[r2SCAN] CaZn2Si2 (I4/mmm): E_f = -0.34 eV atom⁻¹